First-principles data

When IrRh3Ca2 (space group R-3m) is calculated with r²SCAN, the E_form is -0.47 eV per atom.